Simulation summary

crystal, system, theory, remark, result
polar orthorhombic (Pca21) ZrO₂ with Si on 3.12% of the cation sites, "mechanically free, single SQS configuration Zr₃₁SiO₆₄, uniform polarization flip, spacer layers turn polar and polar layers turn into spacers", r2SCAN+rVV10, not checked against measurements, "barrier height for polarization switching 17.5 meV per formula unit; end-point energy difference of the switching path (final minus initial) at fixed dopant arrangement 0.1 meV per formula unit; spontaneous polarisation along c, taken as half the switched charge 47.5 μC/cm2"
polar orthorhombic (Pca21) HfO₂ with Ti on 6.25% of the cation sites, "uniform switching through the tetragonal structure, (001) film, ε_biax = -2%, one quasirandom Hf₃₀Ti₂O₆₄ cell", LDA, not checked against measurements, "barrier height for polarization switching 84.9 meV per formula unit; end-point energy difference of the switching path (final minus initial) at fixed dopant arrangement 2.0 meV per formula unit; spontaneous polarisation along c, taken as half the switched charge 63.6 μC/cm2"
gadolinium-doped wurtzite Al₀.₈₃Sc₀.₁₇N (12.5% of cation sites), "no applied stress, one quasirandom Al₃₄Sc₈Gd₆N₄₈ supercell, lowest-energy route found for polarity inversion of 48 f.u., path unconstrained", PBEsol, not checked against measurements, barrier height for polarization switching 45.1 meV per formula unit
lanthanum-doped wurtzite AlN (8.33% of cation sites), "(0001) film, -3% biaxial strain, Al₄₄La₄N₄₈ SQS cell, homogeneous polarization switching via the h-BN-like structure", HSE06 on r2SCAN+rVV10 geometries, not checked against measurements, barrier height for polarization switching 574.5 meV per formula unit
B4 GaN with 8.33% As occupancy of the anion site, "stress-free Ga₄₈N₄₄As₄ supercell, lowest-barrier unconstrained polarization reversal pathway found in 48 f.u.", PBEsol, not checked against measurements, barrier height for polarization switching 112.6 meV per formula unit
cation-codoped polar orthorhombic ZrO₂ containing Gd (6.25% of cation sites) and Nb (6.25% of cation sites), "mechanically free, single SQS configuration Zr₂₈Gd₂Nb₂O₆₄, uniform polarization flip, spacer layers turn polar and polar layers turn into spacers", r2SCAN+rVV10, not checked against measurements, "barrier height for polarization switching 31.4 meV per formula unit; end-point energy difference of the switching path (final minus initial) at fixed dopant arrangement -2.0 meV per formula unit; spontaneous polarisation along c, taken as half the switched charge 53.3 μC/cm2"
polar Pca2₁ Hf₀.₅Zr₀.₅O₂ containing Lu on 12.5% of cation sites together with compensating O-site vacancies on 3.12% of O sites, "no applied stress, one quasirandom Hf₁₄Zr₁₄Lu₄O₆₂ supercell, lowest-energy route found for polarity inversion of 32 f.u., path unconstrained", PBEsol, not checked against measurements, barrier height for polarization switching 24.8 meV per formula unit
polar Pca2₁ ZrO₂ containing Gd on 6.25% of cation sites together with compensating O-site vacancies on 1.56% of O sites, "(111) film with εxx = εyy = 0% in the film plane, one Zr₃₀Gd₂O₆₃ SQS supercell, homogeneous reversal via space group Pbcm, O atoms traversing the cation planes", LDA, not checked against measurements, "barrier height for polarization switching 149.6 meV per formula unit; end-point energy difference of the switching path (final minus initial) at fixed dopant arrangement 15.3 meV per formula unit; spontaneous polarisation along c, taken as half the switched charge 68.2 μC/cm2"
polar orthorhombic (Pca21) ZrO2 with Y on 6.25% of the cation sites and Nb on 6.25% of the cation sites, "(001) film at -2% biaxial strain, one quasi-random Zr28Y2Nb2O64 cell, uniform polarization reversal through the tetragonal structure", PBEsol, not checked against measurements, "barrier height for polarization switching 33.7 meV per formula unit; end-point energy difference of the switching path (final minus initial) at fixed dopant arrangement -3.4 meV per formula unit; spontaneous polarisation along c, taken as half the switched charge 60.3 μC/cm2"
gadolinium-doped wurtzite AlN (33.3% of cation sites), "(0001) layer, -3% biaxial strain, one quasi-random Al₃₂Gd₁₆N₄₈ structure, lowest polarization-inversion path found with no constraint on the path, 48 formula units", PBEsol, not checked against measurements; the path passes a structure below both polar states, barrier height for polarization switching 19.8 meV per formula unit
"wurtzite AlN with B on 25% of the cation sites, with the dopants filling whole columns along c", "stress-free, Al36B12N48 cell, uniform polarization reversal through the layered hexagonal structure", HSE06 on r2SCAN+rVV10 geometries, not checked against measurements, barrier height for polarization switching 474.0 meV per formula unit
wurtzite AlN with Sc on 33.3% of the cation sites, "(0001) film at +1% biaxial strain, one quasi-random Al32Sc16N48 cell, uniform polarization reversal through the layered hexagonal structure", HSE06 on r2SCAN+rVV10 geometries, not checked against measurements, barrier height for polarization switching 166.0 meV per formula unit
polar orthorhombic (Pca21) Hf0.5Zr0.5O2 with Sc on 6.25% of the cation sites and compensating vacancies on 1.56% of the O sites, "(001) film at -1% biaxial strain, one quasi-random Hf15Zr15Sc2O63 cell, lowest unconstrained path found for polarization reversal in 32 formula units", LDA, not checked against measurements; the path passes a structure below both polar states, barrier height for polarization switching 32.1 meV per formula unit
Mg-Ta co-doped wurtzite AlN with 16.7% Mg and 8.33% Ta on the cation sites, "no applied stress, one quasirandom Al₃₆Mg₈Ta₄N₄₈ supercell, lowest-energy route found for polarity inversion of 48 f.u., path unconstrained", r2SCAN, not checked against measurements, barrier height for polarization switching 78.1 meV per formula unit
polar orthorhombic (Pca21) HfO₂ with C on 3.12% of the cation sites, "zero external stress, single Hf₃₁CO₆₄ SQS cell, concerted ferroelectric switching via tetragonal geometry", HSE06 on r2SCAN+rVV10 geometries, not checked against measurements; the tetragonal structure is distorted, barrier height for polarization switching 99.0 meV per formula unit
wurtzite Al0.67Sc0.33N with B on 8.33% of the cation sites, "(0001) film at -3% biaxial strain, one quasi-random Al28Sc16B4N48 cell, lowest unconstrained path found for polarization reversal in 48 formula units", PBEsol, not checked against measurements, barrier height for polarization switching 39.9 meV per formula unit
polar orthorhombic (Pca21) HfO₂ with Sn on 6.25% of the cation sites, "σ = 0, Hf₃₀Sn₂O₆₄ SQS (one configuration), homogeneous P reversal through Pbcm, O anions traversing the metal planes", r2SCAN+rVV10, not checked against measurements, "barrier height for polarization switching 166.3 meV per formula unit; end-point energy difference of the switching path (final minus initial) at fixed dopant arrangement 0.1 meV per formula unit; spontaneous polarisation along c, taken as half the switched charge 69.4 μC/cm2"
Mg-Ta co-doped wurtzite AlN with 16.7% Mg and 8.33% Ta on the cation sites, "(0001) layer, -2% biaxial strain, one quasi-random Al₃₆Mg₈Ta₄N₄₈ structure, lowest polarization-inversion path found with no constraint on the path, 48 formula units", PBEsol, not checked against measurements, barrier height for polarization switching 87.4 meV per formula unit
polar orthorhombic (Pca21) ZrO2, "(111) film at +3% biaxial strain, uniform polarization reversal through the tetragonal structure", r2SCAN, "not checked against measurements; the tetragonal structure is no minimum here, so the path may pass by others", "barrier height for polarization switching 13.4 meV per formula unit; spontaneous polarisation along c, taken as half the switched charge 38.9 μC/cm2"
polar Pca2₁ ZrO₂ containing Sr on 3.12% of cation sites together with compensating O-site vacancies on 1.56% of O sites, "zero external stress, single Zr₃₁SrO₆₃ SQS cell, concerted ferroelectric switching via tetragonal geometry", r2SCAN, not checked against measurements, "barrier height for polarization switching 36.4 meV per formula unit; end-point energy difference of the switching path (final minus initial) at fixed dopant arrangement 23.6 meV per formula unit; spontaneous polarisation along c, taken as half the switched charge 46.2 μC/cm2"
Zn-Ti co-doped wurtzite GaN with 25% Zn and 25% Ti on the cation sites, "no applied stress, one quasirandom Ga₂₄Zn₁₂Ti₁₂N₄₈ supercell, lowest-energy route found for polarity inversion of 48 f.u., path unconstrained", r2SCAN, not checked against measurements, barrier height for polarization switching 86.1 meV per formula unit
polar Pca2₁ Hf₀.₅Zr₀.₅O₂ containing La on 6.25% of cation sites together with compensating O-site vacancies on 1.56% of O sites, "uniform switching through the tetragonal structure, (111) film, ε_biax = -2%, one quasirandom Hf₁₅Zr₁₅La₂O₆₃ cell", HSE06 on r2SCAN+rVV10 geometries, not checked against measurements, barrier height for polarization switching 55.0 meV per formula unit
polar Pca2₁ Hf₀.₅Zr₀.₅O₂ containing Mg on 3.12% of cation sites together with compensating O-site vacancies on 1.56% of O sites, "(111) layer, +3% biaxial strain, one quasi-random Zr₁₆Hf₁₅MgO₆₃ structure, lowest polarization-inversion path found with no constraint on the path, 32 formula units", PBEsol, not checked against measurements, barrier height for polarization switching 22.5 meV per formula unit
polar Pca2₁ ZrO₂ containing Y on 6.25% of cation sites together with compensating O-site vacancies on 1.56% of O sites, "(001) layer, -1% biaxial strain, one quasi-random Zr₃₀Y₂O₆₃ structure, lowest polarization-inversion path found with no constraint on the path, 32 formula units", PBEsol, not checked against measurements, barrier height for polarization switching 25.5 meV per formula unit